Simulation summary

compound  case  theory  remark  result
HF on Al-terminated D0₂₃-ZrAl3(110)  -  r2SCAN+rVV10//rev-vdW-DF2  the same calculation in rev-vdW-DF2 missed its lab check; some starts fell apart, so it may be short-lived  adsorption energy (negative if bound) -0.31 eV
amorphous InZnO_x (In/Zn = 1/1)  O atom (bonded to 3 In; to 4 In without the defect; 3.91 Å from the defect) at an O vacancy holding two H (charge +2; as one H on metal and a hydroxyl; the missing O was bonded to 2 In and 2 Zn; nearest metals Zn at 1.9 Å, In at 2.1 Å, Zn at 2.6 Å, In at 3.0 Å and In at 3.6 Å)  HSE06 on r2SCAN geometries  such values missed their lab check; a learned potential made the glass  quadrupole coupling C_Q of ¹⁷O 4.64 MHz
(0001) face of wurtzite-structure ZnO after hydroxylation, carrying 5.6 OH bridges per nm²  surface Zn atom (bonded to 3 O, and to O of the adsorbate; 1.3 Å below the adsorbate-free surface's top heavy atom) beside the adsorbed product of the step O-H* + Sn(OMe)4 → O-Sn(OMe)3* + MeOH, surface concentration Γ = 0.92 nm⁻²  PBEsol ΔSCF on r2SCAN+rVV10 geometries  its lab check passed, but had no case like this; the slab has an unscreened polarization field; the slab's own field lowers the top's lines by roughly 0.2 eV against the substrate's; its calibration, in a metal, may not carry over; the product may have lower forms  core-level Zn 2p3/2 binding energy (from the vacuum level of the adsorbate-free surface, calibrated to one measured line) 1024.30 eV
(Ca, Hf)-codoped Al0.67Sc0.33N in the rocksalt structure (4.17% and 4.17% of cation sites, respectively)  zero pressure, one Al28Sc16Hf2Ca2N48 SQS  r2SCAN+rVV10  -  effective coordination number of Al 5.8; mean bond length of Al 2.085 Å; effective coordination number of Sc 5.9; mean bond length of Sc 2.177 Å; effective coordination number of Ca 5.9; mean bond length of Ca 2.276 Å
the reaction CH3CH(CH3)OH* → CH3CH(CH2)OH* + H* on Rh(111) precovered with 1.3 hfac per nm²  1.57 nm² cell, hfac: hexafluoroacetylacetonate  r2SCAN+rVV10//rev-vdW-DF2  the same calculation in rev-vdW-DF2 missed its lab check on clean surfaces' barriers; the slab's lower magnetic state isn't used  activation barrier from the adsorbed reactant 0.57 eV
ferroelectric o-phase (Pca21) Hf0.5Zr0.5O2 (001) layer between two grounded O-terminated IrO2 (100) contacts  8 cation planes thick, ordered alloy, rutile IrO2 strained to fit the film, abrupt single-domain model, polarization counted from cubic fluorite, with 1 O removed for each outermost cation at its top interface, polarized away from the top interface  PBEsol on r2SCAN+rVV10 geometries  not checked against measurements; an electrode reconstructed; the reference film became distorted at an interface  shift of the top interface's electron barrier from the stoichiometric interface's -1.07 eV
Ga vacancy near the In0.5Ga0.5As(110)/Al2O3 interface  interface 1 (Al2O3 on the upper (110) face of In0.5Ga0.5As), 5.0 Å into In0.5Ga0.5As, bonded to 4 As  HSE  one site in one model; one charge is only metastable; the defect moves or rebonds away from this site; not converged with the cell's size; this method missed its lab check; includes rebonding  vertical level above valence band of In0.5Ga0.5As (charge 0 to +1) 0.39 eV; relaxation energy after the vertical transition (charge 0 to +1) 0.31 eV; mass-weighted displacement ΔQ between the charge states (+1/0) 9.2 amu^½ Å
gaseous AlMe3(NH3)  name: amminetrimethylaluminium  binary-encounter-Bethe (BEB) theory on G0W0 levels//ωB97X-D3(BJ)  not checked against measurements  electron-impact ionization rate coefficient (Maxwellian electrons, kT = 2 eV) 5.6e-16 m³/s; electron-impact ionization rate coefficient (Maxwellian electrons, kT = 3 eV) 4.3e-15 m³/s; electron-impact ionization rate coefficient (Maxwellian electrons, kT = 5 eV) 2.6e-14 m³/s; electron-impact ionization rate coefficient (Maxwellian electrons, kT = 10 eV) 1.3e-13 m³/s
OH⁻-induced Ge–Ge cleavage of Ge(GeH3)2F-GeH3 in water (cluster model for Ge)  extra explicit waters: 3, etchant: 1 M, mechanism: associative  PBE0-D3(BJ)/SMD//B3LYP-D4  this method missed its lab check; no saddle was found, so a constrained structure stands in for it  Gibbs energy of the first transition state relative to the separated reactants (Ge-O forms, 25 °C) 31.5 kJ/mol; Gibbs energy of the second transition state relative to the separated reactants (Ge-Ge breaks, 25 °C) 78.5 kJ/mol
InAlP2 (P-4m2) with Ge on 6.25% of the P sites (1.4×10²¹ cm⁻³)  ordered alloy, periodic array of neutral dopants, at the undoped r2SCAN lattice  r²SCAN  not checked against measurements  mean linear lattice strain if the cell were freed 0.306 %; lattice strain along c if the cell were freed 0.787 %; lattice strain perpendicular to c if the cell were freed 0.066 %; linear lattice strain per dopant density 2.25 Å³; calculated change in the band gap from the dopants' lattice strain alone -0.009 eV
amorphous In-Ga-Zn oxide (In:Ga:Zn = 1:4:1)  O atom (bonded to 3 Ga; 2.56 Å from the defect) at an O vacancy holding one H (charge +1; as H on metal; the missing O was bonded to 2 Ga and 1 Zn; nearest metals Zn at 1.6 Å, Ga at 1.7 Å, Ga at 3.1 Å, Ga at 3.1 Å and Ga at 3.3 Å)  LAK on r2SCAN geometries  such values missed their lab check; a learned potential made the glass  quadrupole coupling C_Q of ¹⁷O 5.10 MHz
pristine MgO(100)  surface Mg atom (bonded to 5 O, and to O of the adsorbate; 0.1 Å above the adsorbate-free surface's top heavy atom; one of 4 alike) beside intact adsorbed Ti(OiPr)4, surface concentration Γ = 0.57 nm⁻²  r2SCAN+rVV10  -  shortest bond length Mg-O 2.01 Å; longest bond length Mg-O 2.24 Å; bond length Mg-O (to the adsorbate) 2.19 Å
the reaction Ir(MeCp)(chd)* → Ir(cyclo[C(CH2)CHCHCHCH])(chd)* + H* on Ir(111)  chd: 1,3-cyclohexadiene  harmonic transition-state theory on rev-vdW-DF2  this method missed its lab check on barriers; an adsorbate's ring lies on the surface, and has nearly left its metal  log10 of the backward rate constant in s⁻¹ (300 °C, per site at unit coverages) -15.4
O vacancy with 2 N in place of 2 O beside it near the interface of Al2O3 on GaN(0001)  GaN(0001)/a-Al2O3, Ga face, interface 1, distance 0.8 Å into a-Al2O3  r²SCAN  one site in one model; a metastable level in HSE06; its depth differs with its charge; the same calculation in HSE06 missed its lab check  transition level above valence band of GaN (-1/-2) 1.99 eV
bare, distorted (100) surface of cubic TaN  surface Ta atom (bonded to 4 N, and to C of the adsorbate; 0.7 Å below the adsorbate-free surface's top heavy atom; one of 2 alike) beside reacted CF2 (split into C (on N and Ta) and 2 × F (on Ta)), surface concentration Γ = 0.65 nm⁻²  r2SCAN ΔSCF on r2SCAN+rVV10 geometries  its lab check passed, but had no case like this; the thin slab distorts; the surface is metastable, as it has a lower form; the slab is probably too thin, so it may be 0.4 eV off; its calibration, in a metal, may not carry over; other products may be lower  core-level Ta 4f7/2 binding energy (from the Fermi level, calibrated to one measured line) 23.63 eV
initially bare Cu(111), then modified (added O: 1.5 per nm²)  recoil ejection of Cu from the surface, kick along the outward normal to the Cu atom, which has 9 Cu-Cu and 1 Cu-O bonds to the surface and lies 1.09 Å below the highest atom, 0.66 nm² cell at 0 K, one trajectory after a recoil of 6.243 eV  r2SCAN molecular dynamics  -  kinetic energy of the Cu along the normal (at 13.57 fs) 5.51 eV; kinetic energy of the Cu along the normal (at 24.73 fs) 4.95 eV; kinetic energy of the Cu along the normal (at 38.92 fs) 4.22 eV; kinetic energy of the Cu along the normal (at 54.69 fs) 3.27 eV; kinetic energy of the Cu along the normal (at 69.46 fs) 2.48 eV; kinetic energy of the Cu along the normal (at 90.45 fs) 1.63 eV